Computed values

Task: estimate the DFT-r2SCAN result for a Ga atom (bonded to 4 O; 3.25 Å from the defect) at an O vacancy holding two H (charge 0; as two H on metals; the missing O was bonded to 1 In, 1 Ga and 2 Zn; nearest metals Ga at 1.8 Å, Zn at 2.0 Å, In at 2.2 Å, Zn at 2.3 Å and In at 3.6 Å) in InGaZnO₄ (amorphous, quench rate = 270 K/ps) (remark: not checked against measurements; a learned potential made the glass; with the core hole its sign may differ).
Answer: initial-state Ga 1s binding-energy shift (relative to its element's mean in the defect-free film) -0.02 eV and initial-state Ga 1s binding-energy shift (relative to the same atom without the defect) 0.02 eV